Calculated properties

At the transition-state theory on r2SCAN+rVV10 with RPBE's prefactor level, a single In adatom at a close-packed step of fcc Co(100) (remark: this method missed its lab check on barriers; only a scale, as the barrier is under 3 kT) shows an edge-diffusion jump rate per path along the base of the step at 400 °C of 7.6e+10 s⁻¹.
According to RPBE ΔSCF on r2SCAN+rVV10 geometries, an N atom (in C4H12NSi; bonded to H, C and Si, and to Ti of the surface) of the adsorbed product of the step SiH2(NHtBu)2 → SiH2(NHtBu)* + NHtBu* on clean (100) surface of TiN (surface coverage 0.86 nm⁻²) (remark: not checked against measurements; the program warned about the relaxation's electronic state; the product may have lower forms; the hole is probably overscreened in this small cell) has a core-level N 1s binding-energy shift (relative to N bonded to H, C and Si in gaseous SiH2(NHtBu)2, after adding the adsorbate-free surface's work function) of -1.14 eV.
At the r2SCAN with a full core hole level, an O atom (of a hydroxyl; neighbours In at 2.22 Å (which has 5 O), Ga at 2.22 Å (6 O), In at 2.43 Å (6 O); H at 0.971 Å; 0.97 Å from the defect) at interstitial H (charge +1; as a hydroxyl; nearest metals In at 2.6 Å, Ga at 2.6 Å, In at 2.7 Å, In at 2.8 Å and In at 3.5 Å) in amorphous InGaO_x (In/Ga = 2/1) (remark: such values missed their lab check; a learned potential made the glass) shows a shift in the O K-edge absorption threshold with respect to the same atom without the defect of 1.75 eV and an O K-edge XANES centroid shift (same atom, with defect minus without) of 0.65 eV.
At the rev-vdW-DF2 level, an ordered monolayer of the phosphonic acid C12H27O3P (R-PO(OH)2 → RPO3H* + ½ H2, R = dodecyl) on pristine Ta-terminated θ-TaN (0001) surface (remark: this kind of calculation missed its lab check; at one density or more, a head's P has sunk onto the metal, so it's no plain phosphonate; at one density or more, a packing with broken molecules is lower, so the layer may not last; at one density or more, a proton has passed between the heads, so the equation gives their average form; at one density or more, a packing that reacted further is lower, so the layer may not last) shows an energetically most favorable coverage on a per-molecule basis (out of 3.36, 3.84 and 4.48) of 3.84 molecules/nm².
At the ωB97X-D3(BJ) level, the pre-reactive complex of the gas-phase protonolysis reaction MoO₂F₂ + (CH₃)₃CNH₂ -> MoO₂((CH₃)₃CNH)F + HF (singlet state) shows a Mo–F distance (bond broken in the reaction) of 1.90 angstrom, a MBO(Mo–F) for the bond broken during the reaction of 0.72, a H–N distance (bond broken in the reaction) of 1.02 angstrom, a MBO(H–N) for the bond broken during the reaction of 0.95, a d(Mo–N) for the bond formed by the reaction of 2.28 angstrom and a bond order (Mayer) of the Mo–N bond formed on going from reactants to products of 0.45.
According to DD-PBE0 on HSE06 geometries, the Ba_Hf-Cuᵢ complex in monoclinic hafnia [P2₁/c] (charge 0, spin 1/2, about C1 symmetry, nucleus: Cu with 4 O at 1.90 to 1.93 Å and 2 Hf at 2.55 to 2.56 Å, part of the defect and with the most spin) has a net unpaired spin inside the atomic Voronoi polyhedron of 0.616 electrons.
At the HSE06-D3(BJ)//r2SCAN+rVV10 with a CCSD(T) cluster correction level, the etch step (*O)SiF3 + HF(g) + H2O(g) → *OH + H2O(g) + SiF4(g) (HF breaking the last Si-O back bond, with H2O as the proton's relay; once the site has reacted with 2 HF) on NH₂-terminated α-cristobalite SiO₂(101) at 4.9 NH₂ nm⁻² (simulation box with 1.63 nm² in-plane area) (remark: r2SCAN+rVV10 missed its lab check on barriers; a higher saddle may lie on the way; a lower path may exist; a proton is already shared or passed in the adsorbed state; the saddle covers only a later part of the step; the surface is metastable, as it has a lower form) shows a forward barrier from the adsorbed state of 0.94 eV.
According to optB86b-vdW on r2SCAN geometries, the Zn_Re defect in rhenium [P6₃/mmc] (remark: not checked against measurements) has an E_sol(Zn) vs. bulk Zn of 0.81 eV.
At the r2SCAN ΔSCF on r2SCAN+rVV10 geometries level, a Mo atom (bonded to 2 O and 2 Cl, and to F of the surface) of intact adsorbed MoO2Cl2 on AlN(0001) with 0.75 F per top-layer Al atom (surface coverage 1.00 nm⁻²) (remark: not checked against measurements; the slab has an unscreened polarization field; a bond of the surface opens; less sure for a transition metal in a compound) shows a molybdenum 3d5/2 binding-energy shift due to initial-state effects, relative to Mo bonded to 2 O and 2 Cl in an isolated MoO₂Cl₂ molecule of 2.22 eV.
At the rev-vdW-DF2//r2SCAN+rVV10 level, adsorbed H₂O₂ on clean GaAs(110) (coverage 0.74 × 10¹⁴ cm⁻², molecular state) (remark: the same calculation in r2SCAN+rVV10 missed its lab check; at best metastable, as a reacted form is lower in r2SCAN+rVV10) shows an E_ad (negative values indicate attraction to the surface) of -0.76 eV.
According to rev-vdW-DF2//r2SCAN+rVV10, the removal of one surface atom as InBr(g) on initially bare InP(110), after adsorbing 1.4 Br per nm² (1.47 nm² cell) (remark: not checked against measurements; an upper bound) has an E_rem, lowest value among the sites found, any ligands sourced from the surface of 2.10 eV.
At the GGA-PBEsol level, tin hopping between interstitial positions in calcium fluoride [Fm3̄m] (path: the lowest for long-range travel, charge 0) (remark: depends on the cell's size; a rival form or path lies close; not checked against measurements) shows a migration volume (positive if pressure raises the barrier) of 5.4 Å3, a biaxial strain sensitivity of the activation energy for migration, (001) plane, tension positive, signed minimum over orientations of -120 meV/%, a highest slope of migration energy vs. tensile biaxial strain in the (001) plane among hop orientations of 58 meV/%, a min. dE_m/dε over orientations (uniaxial stress ∥ [110], tensile ε > 0) of -147 meV/% and a max. dE_m/dε over orientations (uniaxial stress ∥ [110], tensile ε > 0) of 85 meV/%.
According to PBE0-D3(BJ)//ωB97X-D3(BJ), the product complex of the gas-phase ligand exchange Rh(hfac)(CO)2 + SiH3N(CH3)2 → Rh(N(CH3)2)(CO)2 + SiH3OC(CF3)(CHC(CF3)(O)) (singlet; hfac: hexafluoroacetylacetonate) (remark: not checked against measurements) has a H − H(separated reactants) at 298 K of -26.9 kJ/mol.
According to LAK on r2SCAN geometries, cubic BN (F-43m) with a 3.12% C fraction on the N sublattice (2.7×10²¹ cm⁻³) (non-SOC calculation, ordered array of charge-neutral dopants, undoped r2SCAN cell parameters, dopant point group -43m) (remark: not checked against measurements; another form is close in energy, and other methods may prefer it) has an E_VBM − E_F (pristine host, rigid bands, equal hole concentration) of 0.327 eV and a rigid-band DOS at E_F of the host at the same p-type carrier concentration of 1.2e+22 per eV per cm³.
According to HSE06 on r2SCAN geometries, a Ga atom (bonded to 4 O; 3.86 Å from the defect) at an O vacancy holding one H (charge -1; as H on metal; the missing O was bonded to 3 In and 1 Ga; nearest metals Ga at 1.5 Å, In at 2.4 Å, In at 2.4 Å, In at 2.5 Å and Ga at 3.6 Å) in amorphous InGaO_x (In/Ga = 1/1) (remark: such values missed their lab check; a learned potential made the glass; it may ionize in a larger cell; metals trap two of the electrons, and in HSE06 such forms are almost never as stable as charge +1) has a C_Q(⁷¹Ga) of 15.9 MHz.
At the ωB97M-V/SMD//B3LYP-D4 level, the first intermediate in the aqueous cleavage of the Si-O bond of SiF3-OGa(OH)2(H2O) (a cluster model of a silicate of Ga) by water (3 further explicit waters, in pure water, associative path; at this point: adduct) shows a Si(central)–O(leaving) Wiberg index of 0.77, an intrinsic atomic orbital partial charge on the central silicon atom of 1.98 e and a charge of the departing O atom in the intrinsic atomic orbital basis of -1.03 e.
At the r²SCAN level, the P_Y defect in YAG (YAG) shows a net atomic charge of P from Bader analysis, defect charge state -2 of 0.65 e.
According to DD-PBE0 on HSE06 geometries, the Au_Si-Ga_Si complex in diamond cubic silicon (charge +1, spin 1/2, about Cs symmetry, nucleus: Ga with 3 Si at 2.39 to 2.40 Å and 1 Au at 2.64 Å, part of the defect, 4.08 Å from the atom with the most spin) (remark: the isotropic part lacks core polarization) has an A_iso(⁶⁹Ga) of -24.5 MHz and an axial hyperfine coupling constant b of ⁶⁹Ga (with A∥ = a + 2b) of 5.99 MHz.
According to r2SCAN+rVV10, substoichiometric polar Pca2_1 ZrO₂ with uncompensated oxygen vacancies occupying 1.56% of the O sublattice ((001) orientation, +2% equibiaxial strain, Zr₃₂O₆₃ simulation cell, homogeneous P reversal via polar/spacer layer role exchange) has an average anion displacement during polarization switching, measured against the cations of 0.534 angstrom and an average dynamical charge per anion along the switching path of -1.91 e.
At the HSE06 level, Mg on Si's site next to Si on C's site in 4H-SiC [P63mc] (4H polytype, charge +1, spin 1/2, on the hexagonal site of Si and the quasi-cubic site of C, about Cs symmetry, nucleus: Mg with 6 C at 1.97 to 2.59 Å and 5 Si at 2.32 to 2.54 Å, part of the defect, 2.46 Å from the atom with the most spin) (remark: this charge is never the stable one; the isotropic part lacks core polarization) shows a smallest-magnitude principal value of the ²⁵Mg hyperfine tensor of 0.46 MHz, a ²⁵Mg principal hyperfine coupling constant of intermediate magnitude of 1.20 MHz and a ²⁵Mg HFC principal component A_ii (largest in magnitude) of 1.41 MHz.
According to r²SCAN, MgZnO₂ (Pmc21) with 12.5% of the Zn sites occupied by Al (2.6×10²¹ cm⁻³) (periodically doped ordered alloy, neutral impurities, r2SCAN cell parameters from before doping) (remark: the same calculation in HSE06 missed its lab check) has a change in optical m* on switching on spin-orbit coupling for the pristine host in the rigid-band approximation (RBA) at the same n-type carrier density of 0.0 %.
At the r2SCAN+rVV10 level, the reaction B-O + HCl → B-Cl + H-O of one molecule with one B-O bond in BSG (Si₃₀B₈O₇₂, B:Si = 4:15) (product of attack on B bonded to 3 O at one representative 1.37 Å bond, leaving O bonded to 1 B and 1 Si, 131° bond angle at that O) (remark: the glass is a bond-switching model) shows a separation between the B under attack and the departing O of 2.84 angstrom, a B–Cl distance (attacked atom to the molecule's Cl) of 1.81 angstrom, a r(Cl_mol···H_transferred) of 2.38 angstrom and an internuclear distance r from the migrating H to the leaving-group O of 0.97 angstrom.
According to DD-PBE0 on HSE06 geometries, the C_O-C_O complex in alpha-aluminum oxide (charge -1, spin 1/2, about C1 symmetry, nucleus: Al with 5 O at 1.87 to 2.05 Å and 1 C at 1.92 Å, 2.76 Å from the atom with the most spin) has a ²⁷Al quadrupolar coupling constant of -10.1 MHz and a net unpaired spin inside the atomic Voronoi polyhedron of 0.047 electrons.
At the HSE06 ΔSCF on r2SCAN geometries level, an In atom (with a share of the trapped electrons; neighbours O at 2.12, 2.13, 2.14 and 2.24 Å; nearest metal Zn at 2.66 Å; 3.12 Å from the defect) at interstitial H (charge -1; as a hydroxyl; nearest metals In at 2.5 Å, In at 2.7 Å, In at 2.8 Å, In at 2.8 Å and In at 3.1 Å) in amorphous In-Zn oxide (In:Zn = 1:1) (remark: not checked against measurements; a learned potential made the glass; it may ionize in a larger cell; metals trap two of the electrons, and in HSE06 such forms are almost never as stable as charge +1; without the cell's charged background, about 0.2 eV higher per unit of positive charge) shows an In 3d core-level binding energy shift relative to the In average in the defect-free film of -0.90 eV.